formula  symmetry  case  method  result
Mo2S3Se  Pmc21  sheet, 4 layers  PET-OMat-S+D3(BJ) (machine-learned potential)  energy of cleavage 0.6 J/m^2
monoclinic In4Al2B2SbAs7  Cm, monoclinic  -  DFT-PBEsol  E_form 0.0 eV atom⁻¹